First-principles data

We ran DFT-r2SCAN on an In atom (neighbours O at 2.12, 2.14, 2.16, 2.19, 2.27 and 2.34 Å; nearest metal Zn at 2.89 Å; 4.63 Å from the defect) at an O vacancy with one H 3.0 Å away (charge 0; as H on metal; the missing O was bonded to 1 In, 1 Ga and 1 Zn; the metals nearest to the vacant site are Zn at 1.7 Å, In at 2.1 Å, Ga at 2.5 Å, Zn at 3.2 Å and Zn at 3.5 Å) in amorphous InGaZnO4 (cooled at 270 K/ps) (remark: not checked against measurements; a learned potential made the glass; this method's Ga and In couplings were 30 to 70% too small in two measured radicals; the isotropic part lacks core polarization; this form is never the stable one in HSE06) and found that its isotropic ¹¹⁵In hyperfine coupling is 56.6 MHz, its principal ¹¹⁵In hyperfine value (smallest in size) is 56.0 MHz, its principal ¹¹⁵In hyperfine value (middle in size) is 56.3 MHz and its principal ¹¹⁵In hyperfine value (largest in size) is 57.5 MHz.